First-principles data

crystal & space group & theory & remark & K/μ & longitudinal sound velocity [km/s] & transverse wave speed cT [km/s] & vm [km/s] & Debye temperature θD [K] & glass limit of κ_lat [W/(m K)] \\
\hline
VNbSr2O6 & I4/m, no. 87 & r2SCAN+U & - & 1.85 & 7.27 & 4.08 & 4.54 & 583 & 1.6 \\
AuRb3H4 & Pmmn, no. 59 & DFT-r2SCAN & - & 2.14 & 2.54 & 1.37 & 1.53 & 165 & 0.39 \\
Zn7Mg2Sr3 & R-3m, no. 166 & DFT-r2SCAN & metallic, and in good metals electrons carry most of the heat & 1.96 & 3.91 & 2.15 & 2.40 & 256 & 0.59 \\
TaLaGe3 & P63/mmc, no. 194 & DFT-r2SCAN & metallic, and in good metals electrons carry most of the heat & 1.62 & 4.85 & 2.82 & 3.13 & 340 & 0.78 \\